With r2SCAN, we obtain for SrRh₂Ga in No. 166 a Rh–Ga nearest-neighbor distance of 2.51 Å, a Sr–Rh nearest-neighbor distance of 3.16 Å and a Sr–Ga nearest-neighbor distance of 3.27 Å.
Calculations on CoTiO3 in R-3 with r2SCAN+U yield a Ti–O nearest-neighbor distance of 1.88 Å and a Co–O nearest-neighbor distance of 2.05 Å.
Calculations on Zn₂WMoO₆ in No. 14 with r2SCAN+U yield a W–O nearest-neighbor distance of 1.93 Å, a Zn–O nearest-neighbor distance of 1.97 Å and a Mo–O nearest-neighbor distance of 2.10 Å.
With r2SCAN, we obtain for TiRhPtCu in No. 47 a Pt–Cu nearest-neighbor distance of 2.62 Å and a Ti–Rh nearest-neighbor distance of 2.62 Å.